At the DFT-PBEsol level, F diffusion along the coincidence interface of Rh(111) with β-Si₃N₄(0001) (near-coincidence 25:3 cell, rotated through 30°, Si₃N₄ layer under 2% and 2% in-plane strain) (remark: the same calculation in r2SCAN missed its lab check; an idealized interface; metastable, as the host can rebuild around the defect) shows a solute segregation energy from the preferred site in bulk rhodium (negative for binding) of -3.17 eV.

At the HSE06 ΔSCF on r2SCAN geometries level, the O atom (of those within 4 Å) whose 1s level changes most at an O vacancy (charge +2) in a-InGaZnO (In:Ga:Zn = 5:1:3) (remark: not checked against measurements; a learned potential made the glass; some sites aren't minima in HSE06; some sites include a lasting rearrangement of the glass) shows an O 1s binding energy shift scatter (1σ, 27 sites) of 0.42 eV.

According to r2SCAN+rVV10, tetragonal (P42/nmc) Hf0.5Zr0.5O2 with Mg on 6.25% of the cation sites and W on 6.25% of the cation sites (stress-free, one quasi-random Hf14Zr14Mg2W2O64 cell) (remark: the tetragonal cell is distorted, and is tetragonal only on average) has a Born effective charge Z* of Mg (average) of 2.31 e, a Born effective charge Z* of Hf (average) of 5.28 e, a Born effective charge Z* of Zr (average) of 5.38 e, a Born effective charge Z* of W (average) of 6.73 e and a Born effective charge Z* of O (average) of -2.61 e.

According to ωB97M-V//r2SCAN+rVV10, the reaction Hf* + 4 F* + 2 H(Me2amd)(g) → Hf vacancy + HfF2(Me2amd)2(g) + 2 HF(g) (Me2amd = N,N'-dimethylacetamidinate) at a top Hf atom (originally bonded to 6 F; already out on the surface, 6.3 Å from its lattice site) on fluorinated m-HfO₂(1̄11), F areal density 18.3 × 10¹⁴ cm⁻² (rebuilt surface structure, A_cell = 1.31 nm²) (remark: r2SCAN+rVV10 missed its lab check on which materials etch; the surface has many rebuilt forms, and lower ones may exist; the surface is metastable, as it has a lower form) has an overall energy of reaction per atom etched of 3.11 eV.